First-principles data

Compound  Space group  Case  Theory  Result
CsPbCl<sub>3</sub> (cesium lead chloride)  R3m, rhombohedral  -  GW (G₀W₀@PBE)  theoretical E<sub>gap</sub> 3.34 eV
TiGeN<sub>2</sub>O  Cm, monoclinic  -  DFT-r2SCAN  V/N 14.2 Å3/atom
ordered Sc<sub>0.75</sub>Al<sub>0.25</sub>N  R-3m, rhombohedral  -  DFT-r2SCAN  V/N 10.6 Å3/atom
zinc-blende GaAs  F-43m  +4.5% uniaxial strain along [110]  MACE-MPA-0 (machine-learned potential)  energy difference ΔE with respect to the unstrained lattice 11.76 meV atom⁻¹; applied uniaxial stress (σ > 0 for tension) 3.389 GPa